{"formula": "Al2Si2O7", "sg": "P21/c", "xc": "r²SCAN", "calculated bandgap energy [eV]": 5.97}
{"formula": "CuSc15Ge8Se32", "sg": "#12", "xc": "HSE", "calculated bandgap energy [eV]": 0.00}
{"formula": "InAl2Sb3", "sg": "C222", "xc": "r2SCAN+rVV10", "calculated bandgap energy [eV]": 1.31}
{"formula": "BaMg3Al2Ge2O10F2", "sg": "#5", "xc": "HSE", "calculated bandgap energy [eV]": 6.15}
{"formula": "MoGaAl", "sg": "#63", "xc": "HSE", "calculated bandgap energy [eV]": 0.00}
{"formula": "NaLaCO4", "sg": "Pnma", "xc": "HSE", "calculated bandgap energy [eV]": 6.16}
{"formula": "KBa16Bi7In7IO48", "sg": "F-43m", "xc": "r2SCANh", "calculated bandgap energy [eV]": 1.52}
{"formula": "CdSe3I2", "sg": "#2", "xc": "HSE", "calculated bandgap energy [eV]": 2.63}
{"formula": "CsRbSn2P2", "sg": "#26", "xc": "HSE", "calculated bandgap energy [eV]": 0.79}
{"formula": "CuAl3O6", "sg": "#2", "xc": "HSE", "calculated bandgap energy [eV]": 2.76}
{"formula": "alpha-silver orthovanadate", "xc": "HSE", "calculated bandgap energy [eV]": 2.05}
{"formula": "Ba2CaO3", "sg": "#164", "xc": "HSE", "calculated bandgap energy [eV]": 3.66}
{"formula": "Sr7Nb2O12", "sg": "#13", "xc": "MS2", "calculated bandgap energy [eV]": 3.79}
{"formula": "ReSb5O12(SO4)4", "sg": "P1", "xc": "HSE", "calculated bandgap energy [eV]": 2.90}
{"formula": "NaMg2AlTe4", "sg": "#111", "xc": "HSE", "calculated bandgap energy [eV]": 2.44}
{"formula": "KRh2P2", "sg": "#139", "xc": "r²SCAN", "calculated bandgap energy [eV]": 0.00}